[r2SCAN+rVV10] Tl2ZrI6 [R-3, #148]: modulus of elasticity in shear = 5 GPa, Young modulus = 12 GPa
[r²SCAN] CaAu2O4 [I41/a, #88]: modulus of elasticity in shear = 53 GPa, Young modulus = 138 GPa
[r2SCAN+rVV10] Ba2ZnSb2 [Ibam, #72]: modulus of elasticity in shear = 20 GPa, Young modulus = 50 GPa
[r²SCAN] orthorhombic Y2TiO5 [Pnma, #62]: modulus of elasticity in shear = 72 GPa, Young modulus = 185 GPa
[GGA-PBEsol] delta-TiN: modulus of elasticity in shear = 203 GPa, Young modulus = 497 GPa; vs experiment: shear modulus 173 GPa (Brillouin scattering), Young's modulus 343 GPa
[r²SCAN] La2MgCu2 [P4/mbm, #127]: modulus of elasticity in shear = 16 GPa, Young modulus = 44 GPa
[r²SCAN] Er2AlTe [Cmcm, #63]: modulus of elasticity in shear = 41 GPa, Young modulus = 103 GPa
[r²SCAN] FeNi15Sb4 [P21/m, #11]: modulus of elasticity in shear = 63 GPa, Young modulus = 170 GPa
[r²SCAN] LaGaTe2 [Cmcm]: modulus of elasticity in shear = 23 GPa, Young modulus = 59 GPa
[r²SCAN] CaLaPd4Si4 [P4/mmm, #123]: modulus of elasticity in shear = 52 GPa, Young modulus = 138 GPa
[r2SCAN+rVV10] Dy5Se4 [R-3m, #166]: modulus of elasticity in shear = 36 GPa, Young modulus = 93 GPa
[r2SCAN+rVV10] AgCdGaTe3 [Cc, #9]: modulus of elasticity in shear = 16 GPa, Young modulus = 42 GPa
[r²SCAN] LaBi2O4I [P4/mmm]: modulus of elasticity in shear = 35 GPa, Young modulus = 90 GPa
[r2SCAN+rVV10] CaNi4Sn2 [I4/mcm, #140]: modulus of elasticity in shear = 37 GPa, Young modulus = 100 GPa
[r²SCAN] HfNb2C3 [C2/m, #12]: modulus of elasticity in shear = 211 GPa, Young modulus = 510 GPa
[r2SCAN+rVV10] Bi2MgTiO6 [Pc, #7]: modulus of elasticity in shear = 59 GPa, Young modulus = 149 GPa